1. PdPtSi2 in No. 11: DFT (r2SCAN) net moment 0.00 μB/atom
2. Sr2PaN3 in No. 12: DFT (r2SCAN) density 7.15 g/cm³, energy above competing phases -110 meV/atom, cohesive energy 5.53 eV/atom